{"compound": "Bi2S2Se", "space_group": "Immm, orthorhombic", "method": "GGA-PBEsol", "remark": "doubtful", "mean clamped-ion dielectric constant": 17.61, "polarization-averaged long-wavelength refractive index": 4.197}